Simulation summary

InNbO3 (R-3, #148); r2SCAN meta-GGA; work of adhesion to Pd(001) by r2SCAN 1.40 J/m²; energy of the interface with Pd(001) by r2SCAN 0.38 J/m²; wetting ratio with Pd(001) by r2SCAN 0.40
Sr2CdWO6 (P21/c); r2SCAN meta-GGA; work of adhesion to Pd(001) by r2SCAN 1.17 J/m²; energy of the interface with Pd(001) by r2SCAN 1.59 J/m²; wetting ratio with Pd(001) by r2SCAN 0.34